DFT results

Within DFT (r2SCAN), orthorhombic tantalum niobium tungsten boride TaNbW2B4 in #25 is found to have a total magnetic moment per atom of 0.0 μ_B/atom.

Within DFT (r2SCAN), orthorhombic magnesium cadmium oxide Mg2CdO3 in #71 is found to have a mean atomic volume of 11 Å^3/atom.

Within an estimate of Ce³⁺'s light (r2SCAN+U ΔSCF and a learned potential's force constants), orthorhombic LuAP is found to have an estimated Ce³⁺ Stokes shift of 0.49 eV and an estimated bandwidth of each component of the Ce³⁺ emission doublet at 300 K of 281 meV.

Within DFT (r2SCAN), LuZr2N3 in P-3m1 is found to have a mean atomic volume of 12 Å^3/atom.

Within the study of a defect in DD-RSH-CAM (with r2SCAN's lattice and size correction), O on Sn's site in SnGe2O6 in C2/c is found to have a donor level below the CBM (DD-RSH-CAM) of 3.37 eV, a defect acceptor level above the VBM (DD-RSH-CAM) of 3.29 eV and a distance of the deepest charge transition level from the closer band edge, calculated with DD-RSH-CAM of 3.29 eV.

A (010)-oriented surface of monoclinic Ta11Ca8SbO38 in #3 was studied in DFT (r2SCAN), where its γ_surf equals 1.1 J/m2.

The (100) surface of YCu6Al6 in Immm was studied in DFT (r2SCAN), where its electron work function equals 4.2 eV.

monoclinic magnesium nickel silicide MgNi3Si2 in #12 was studied in DFT (r2SCAN), where its calculated energy gap equals 0.0 eV.